| formula | case | functional | remark | result |
|---|---|---|---|---|
| ZnO (P63mc) with Be on 6.25% of the Zn sites (2.6×10²¹ cm⁻³) | periodic array of neutral dopants, at the undoped r2SCAN lattice, no spin-orbit coupling | TASK on r2SCAN geometries | not checked against measurements | scattering potential of the dopant for conduction electrons (product of cell volume and r.m.s. matrix element, wave vector change 0.60 Å⁻¹, 1.05 eV from the band edge) 39 eV Å³ |
| InGaZnO4 (R3m) with Ta on 11.1% of the Ga sites (1.4×10²¹ cm⁻³) | crystal with Ga and Zn in separate layers, periodic array of neutral dopants, at the undoped r2SCAN lattice, no spin-orbit coupling | r2SCAN | not checked against measurements | scattering potential of the dopant for conduction electrons (product of cell volume and r.m.s. matrix element, wave vector change 0.73 Å⁻¹, 1.51 eV from the band edge) 56 eV Å³ |